First-principles data

gallium(III) nitride (GaN), P on the N site next to Mn on the Ga site, charge 0, spin 2, about C3v symmetry, nucleus: Mn with 3 N at 1.99 Å and 1 P at 2.24 Å, part of the defect and with the most spin by r2SCAN on HSE06 geometries (remark: not checked against measurements) -> C$_Q$(⁵⁵Mn) 130 MHz
aluminium nitride (AlN), Mn on the Al site, charge -1, spin 5/2, about C3v symmetry, nucleus: Mn with 4 N at 2.06 to 2.08 Å, part of the defect and with the most spin by PBEsol on HSE06 geometries (remark: not checked against measurements) -> C$_Q$(⁵⁵Mn) 5.40 MHz
monoclinic zirconium oxide (#14), Mn on the Zr site, charge 0, spin 3/2, about C1 symmetry, nucleus: Mn with 6 O at 1.84 to 2.16 Å, part of the defect and with the most spin by r2SCAN on HSE06 geometries (remark: not checked against measurements) -> C$_Q$(⁵⁵Mn) -16.5 MHz